First-principles data

stibnite (Sb2S3), calculated at 300 K by r2SCAN+rVV10 => cubic forces at classical thermal displacements percent of harmonic 17, four phonon percent of heat carrying phonons scattering 14, tunnelling percent of conductivity 20
Ca5MgSe6 (space group C2/m, #12), calculated at 300 K by r2SCAN+rVV10 => cubic forces at classical thermal displacements percent of harmonic 18, four phonon percent of heat carrying phonons scattering 12
double perovskite Ca2FeOsO6 (space group P21/c), at 600 K by r2SCAN+U => cubic forces at classical thermal displacements percent of harmonic 23, four phonon percent of heat carrying phonons scattering 12, tunnelling percent of conductivity 26
Sr2CaIrO6 (space group P2_1/c, #14), calculated at 600 K by r2SCAN => cubic forces at classical thermal displacements percent of harmonic 22, four phonon percent of heat carrying phonons scattering 17, tunnelling percent of conductivity 27
niningerite (MgS), calculated at 600 K by r2SCAN => cubic forces at classical thermal displacements percent of harmonic 26, four phonon percent of heat carrying phonons scattering 31, tunnelling percent of conductivity 5
Cu (space group Fm-3m), at 600 K by r2SCAN => cubic forces at classical thermal displacements percent of harmonic 27, four phonon percent of heat carrying phonons scattering 28, tunnelling percent of conductivity 2
Ca2N2F (space group C2/c), at 600 K by r2SCAN => cubic forces at classical thermal displacements percent of harmonic 28, four phonon percent of heat carrying phonons scattering 15, tunnelling percent of conductivity 10
Li2CeN2 (space group P-3m1, #164), calculated at 300 K by r2SCAN => cubic forces at classical thermal displacements percent of harmonic 14, four phonon percent of heat carrying phonons scattering 8, tunnelling percent of conductivity 5
BaCdPF (space group P4/nmm, #129), calculated at 300 K by r2SCAN => cubic forces at classical thermal displacements percent of harmonic 22, four phonon percent of heat carrying phonons scattering 10, tunnelling percent of conductivity 3
ZnP2S6 (space group C2/c, #15), calculated at 300 K by r2SCAN => cubic forces at classical thermal displacements percent of harmonic 17, four phonon percent of heat carrying phonons scattering 12, tunnelling percent of conductivity 6
Sc2Te3 (space group Immm, #71), calculated at 600 K by r2SCAN+rVV10 => cubic forces at classical thermal displacements percent of harmonic 27, four phonon percent of heat carrying phonons scattering 16, tunnelling percent of conductivity 6
Mg3(BO3)F3 (space group P63/m), at 300 K by r2SCAN => cubic forces at classical thermal displacements percent of harmonic 15, four phonon percent of heat carrying phonons scattering 6, tunnelling percent of conductivity 4
TeO2 (space group P-1), at 300 K by r2SCAN+rVV10 => cubic forces at classical thermal displacements percent of harmonic 14, four phonon percent of heat carrying phonons scattering 7, tunnelling percent of conductivity 16
GaTaO4 (space group C2/m, #12), calculated at 300 K by r2SCAN => cubic forces at classical thermal displacements percent of harmonic 14, four phonon percent of heat carrying phonons scattering 10, tunnelling percent of conductivity 5
Ti2AlC MAX phase (space group P6_3/mmc, #194), calculated at 600 K by r2SCAN => cubic forces at classical thermal displacements percent of harmonic 18, four phonon percent of heat carrying phonons scattering 23, tunnelling percent of conductivity 1
gamma-Ge3N4 (space group Fd-3m, #227), calculated at 300 K by r2SCAN => cubic forces at classical thermal displacements percent of harmonic 11, four phonon percent of heat carrying phonons scattering 2, tunnelling percent of conductivity 2
Co3InSnS2 (space group R-3m, #166), calculated at 300 K by r2SCAN => cubic forces at classical thermal displacements percent of harmonic 17, four phonon percent of heat carrying phonons scattering 14, tunnelling percent of conductivity 3
BiCrNbO6 (space group Cmm2), at 600 K by r2SCAN+U => cubic forces at classical thermal displacements percent of harmonic 20, four phonon percent of heat carrying phonons scattering 19, tunnelling percent of conductivity 33
ZnMnTeO6 (space group P-31c, #163), calculated at 300 K by r2SCAN+U => cubic forces at classical thermal displacements percent of harmonic 12, four phonon percent of heat carrying phonons scattering 10, tunnelling percent of conductivity 3
SbS2 (space group C2/m, #12), calculated at 300 K by r2SCAN+rVV10 => cubic forces at classical thermal displacements percent of harmonic 17, four phonon percent of heat carrying phonons scattering 24, tunnelling percent of conductivity 17
BaSr5S6 (space group C2/m), at 300 K by r2SCAN+rVV10 => cubic forces at classical thermal displacements percent of harmonic 18, four phonon percent of heat carrying phonons scattering 6
WTeSe (space group P-6m2, #187), calculated at 300 K by r2SCAN+rVV10 => cubic forces at classical thermal displacements percent of harmonic 13, four phonon percent of heat carrying phonons scattering 4, tunnelling percent of conductivity 0.00
La2CuTiS5 (space group Cmc21), at 600 K by r2SCAN => cubic forces at classical thermal displacements percent of harmonic 25, four phonon percent of heat carrying phonons scattering 12, tunnelling percent of conductivity 16
CsCr5S8 (space group C2/m, #12), calculated at 300 K by r2SCAN => cubic forces at classical thermal displacements percent of harmonic 16, four phonon percent of heat carrying phonons scattering 7, tunnelling percent of conductivity 2